compound & symmetry & system & functional & result \\
\hline
VMo2TaS8 & Imm2 & - & r²SCAN+D3(BJ) & near-Fermi-level density of states (DOS, window half-width ≈ 0.4 eV) 0.154 states/eV per atom; spin polarization ratio near the Fermi energy -46.20 %; largest on-site spin moment 1.236 μ_B \\
Ti2Al & I4/mmm & Zn substituting for Al, 1 in 9 & r²SCAN+SOC & near-Fermi-level density of states (DOS, window half-width ≈ 0.4 eV) 0.736 states/eV per atom \\